Simulation summary

Task: estimate the DFT-HSE06 result for an O vacancy near the interface of GeO2 on Ge(001) (0.6 Å into the amorphous GeO2 from interface 1, total charge 0, reaction: among the atoms of Ge-Ge + HCl, a step that breaks Ge-Ge and O-H and forms Ge-Cl, Ge-O, Ge-H and Ge-O) (remark: one path at one site in one model; a more direct path may be much lower; may include a change elsewhere in the stack; not checked against measurements).
Answer: apparent reaction barrier measured from the isolated neutral site and gaseous HCl 1.59 eV